DFT results

[r2SCAN with a full core hole] amorphous In-Zn oxide (In:Zn = 1:2), O atom (neighbours Zn at 1.96 Å (which has 5 O), Zn at 1.97 Å (4 O), In at 2.13 Å (6 O), In at 2.25 Å (6 O)), defect-free, quenched sample 5, 1 eV broadening, energy scale calibrated to ZnO's measured peak (remark: not checked against measurements; a learned potential made the glass): O K-edge absorption intensity at the top of peak 1 of 3 (as a cross section) = 0.79 Mb, absolute height of the 2nd of 3 peaks in the oxygen K-edge absorption spectrum = 0.81 Mb, σ_peak (O K-edge XAS, peak 3 of 3) = 0.70 Mb
[r²SCAN] In2O3 in the amorphous phase, O atom (bonded to 3 In; 2.77 Å from the defect) at interstitial H (charge -1; as a hydroxyl; nearest metals In at 2.5 Å, In at 2.7 Å, In at 2.9 Å, In at 2.9 Å and In at 3.1 Å) (remark: not checked against measurements; a learned potential made the glass; the structure isn't a minimum in HSE06; it may ionize in a larger cell; metals trap two of the electrons, and in HSE06 such forms are almost never as stable as charge +1; without the cell's charged background, about 0.2 eV higher per unit of positive charge; with the core hole its sign may differ): O 1s binding energy shift without final-state effects, relative to the O average in the defect-free film = 0.00 eV, initial-state ΔBE(O 1s) vs. the same atom without the defect = 0.01 eV
[HSE06 on r2SCAN+rVV10 geometries] α-In2Se3-type Al2SSe2 QL, atomic order Se-Al-S-Al-Se (bottom first), relaxed from a polar start, tetrahedral metal below and octahedral metal above (remark: not checked against measurements): calculated VBM–CBM gap = 2.43 eV
[PBEsol ΔSCF on r2SCAN+rVV10 geometries] hydroxylated monoclinic ZrO2(-111), with 4.5 bridging OH per nm², S atom (bonded to 3 O and C) of intact adsorbed MeSO3H, coverage 0.75 per nm² (remark: not checked against measurements; at best metastable, as a reacted form is lower; a bond of the surface opens): ΔBE(S 2p3/2) vs. S bonded to 3 O and C in CH3SO3H(g) = -1.35 eV
[HSE] interstitial oxygen close to the interface of o-Hf0.5Zr0.5O2(100) with amorphous SiO2, 3.0 Å into the orthorhombic Hf0.5Zr0.5O2 from interface 2, bonded to 1 Hf + 2 Zr at charge +1, bonded to 1 Hf + 2 Zr at charge -2, Fermi level at the VBM of orthorhombic Hf0.5Zr0.5O2, against O2 molecules (remark: one site in one model; includes a wider rearrangement of the stack; the defect moves or rebonds away from this site; its depth differs with its charge; not checked against measurements): E_f (q = +1) = -0.14 eV
[r2SCAN on r2SCAN+rVV10 geometries] Cl-doped HfS2 (P3̅m1), 2.08% Cl_S, 6.2×10²⁰ cm⁻³, layered bulk crystal, periodic neutral dopants, pristine r2SCAN+rVV10 cell, no SOC (remark: the same calculation in HSE06 missed its lab check): m*_e,opt = 0.729 m0, unscreened Drude plasma energy = 1.08 eV
[r2SCAN on r2SCAN+rVV10 geometries] Cl/Ge(100)-(2×1) (1 ML, one Cl per dimer atom), O atom (in O4Ru; bonded to Ru) of reacted RuO4 (inserted into a surface bond), adsorption density 0.78 nm⁻² (remark: other products may be lower; less sure, as electrons probably drifted into a level that the hole pulls down): net Bader charge of the core-ionized oxygen atom, core-hole charge included = -0.41 e, ΔN_Bader of the adsorbate (core-hole state minus ground state, overestimates charge transfer) = 0.63
[HSE06 on r2SCAN geometries] non-crystalline Ga-Zn oxide of metal composition Ga:Zn = 5:1, O atom (bonded to 3 Ga; 3.12 Å from the defect) at interstitial H (charge -1; as a hydroxyl; nearest metals Ga at 2.4 Å, Ga at 2.5 Å, Zn at 2.8 Å, Ga at 2.9 Å and Ga at 3.0 Å) (remark: such values missed their lab check; a learned potential made the glass; metals trap two of the electrons; includes a lasting rearrangement of the glass): oxygen-17 quadrupolar coupling C_Q = 6.29 MHz
[HSE06 ΔSCF on r2SCAN+rVV10 geometries] clean (111)-oriented Cu2O surface, C atom (bonded to 3 H and C) of intact adsorbed EtSH, adsorption density 0.81 nm⁻² (remark: not checked against measurements; another termination may be more stable; the surface is metastable, as it has a lower form): ΔE_B(C 1s) relative to C bonded to 3 H and C in C2H5SH(g) = -0.35 eV
[RPBE//r2SCAN+rVV10] fivefold site of GaF3(01-12), reaction Ga(SCH3)* + 2 F* → Ga vacancy + GaF2(SCH3)(g) at a top Ga atom (originally bonded to 5 F), 2.01 nm² slab cell (remark: not checked against measurements): energy to desorb the etch product = 1.86 eV
[DD-PBE0 on HSE06 geometries] tetragonal SrTiO3 (I4/mcm), Mo on Ti's site, charge 0, spin 1, about C4h symmetry, nucleus: Ti with 6 O at 1.88 to 1.99 Å, 3.9 Å from the atom with the most spin, mean of 2 alike (remark: hardly checked against measurements for such a metal; much of the isotropic part may be the PAW potential's error; some of the distortion may be the host's own; the orbital term is left out, and may be large): ⁴⁷Ti isotropic hyperfine coupling constant = 2.26 MHz
[r²SCAN] Al3InP4 (P-43m, no. 215), zirconium substituting for aluminum (Zr_Al), atomically ordered alloy: shortest Zr–P separation, defect charge +1 = 2.53 angstrom, Zr displacement from the ideal lattice site, charge state +1 = 0.02 angstrom, shortest Zr–P separation, defect charge 0 = 2.54 angstrom, Zr displacement from the ideal lattice site, charge state 0 = 0.01 angstrom
[rev-vdW-DF2] iridium (100) surface with adsorbed CH3, slab cell with a surface area of 1.19 nm² (remark: at best metastable in rev-vdW-DF2; a forced packing, past saturation): work function at an adsorbate density of 13.4 nm⁻² = 4.48 eV, Δq_Bader per adsorbate (mean, negative for electron gain) at 13.4 nm⁻² = -0.13 e
[optB88-vdW on rev-vdW-DF2 geometries] clean Al(111) single-crystal surface, ordered monolayer of the sulfonic acid C6H6O3S (R-SO3H → RSO3* + ½ H2, R = phenyl), grafting density 4.84 molecules/nm², 2 per simulation cell (remark: not checked against measurements; a thicker slab binds a little more weakly): per-molecule reaction energy ΔE_r (from the uncoated surface and gaseous reactant, ΔE_r < 0 favorable) = -2.54 eV
[PBEsol on r2SCAN geometries] IrO2 (P42/mnm), Li migration by the vacancy mechanism, on Ir's site, paired with a vacancy of Ir (remark: not checked against measurements; a structure wasn't relaxed in its final electronic state; activation energies built on it missed their lab check): migration energy along [001] = 4.35 eV, upper bound on the migration barrier within the (110) plane = 4.56 eV, upper bound on the barrier to 3D long-range migration, E_m = 5.13 eV
[r2SCAN on r2SCAN+rVV10 geometries] bare amorphous Al2O3, surface Al atom (bonded to 5 O; 2.4 Å below the adsorbate-free surface's top heavy atom; one of 2 alike) beside intact adsorbed pyridine, coverage 0.90 per nm² (remark: one small patch, and a learned potential made the glass; a bond of the surface opens): Bader effective charge of aluminum in the ground state = 2.49 e, net Bader charge of the core-ionized aluminum atom, core-hole charge included = 2.95 e